Computed values

Cs2AgAlAs2 [Ibam] by r²SCAN+rVV10 → E_form -0.58 eV per atom
CaAu2In5 [Immm] by r²SCAN → E_form -0.38 eV per atom
Sc2MoMn5B2 [P4/mbm] by r²SCAN → E_form -0.22 eV per atom
Ca2AgAu6 [P-3m1] by r²SCAN → E_form -0.49 eV per atom
ZrMn2Ga5 [I4/mmm] by r²SCAN → E_form -0.37 eV per atom
Ba2Au3ZnSn4 [P-4m2] by r²SCAN → E_form -0.61 eV per atom
NaLaCu2As2 [P-3m1] by r²SCAN → E_form -0.80 eV per atom
IrCu2 [P-3m1] by r²SCAN → E_form 0.06 eV per atom
Mn3Cr3V2O16 [P1] by r²SCAN+U → E_form -2.03 eV per atom
Y2PdCu3Al4 [P-4m2] by r²SCAN → E_form -0.56 eV per atom
Ba2PtBi2 [C2/m] by r²SCAN+rVV10 → E_form -0.92 eV per atom
La2PdCu4Ga3 [P-4m2] by r²SCAN → E_form -0.46 eV per atom